Calculated properties

bare Rh(111), surface Rh atom (bonded to 9 Rh, and to C of the adsorbate; 0.1 Å above the adsorbate-free surface's top heavy atom; one of 3 alike) beside reacted COS (split into CO (on Rh) and S (on Rh)), coverage 1.01 per nm²
functional: PBEsol ΔSCF on r²SCAN+rVV10 geometries
remark: its lab check passed, but had no case like this; other products may be lower
core-level Rh 3d5/2 binding energy (from the Fermi level, calibrated to one measured line): 306.88 eV
core-level Rh 3d5/2 binding-energy shift (relative to the substrate's own line): -0.33 eV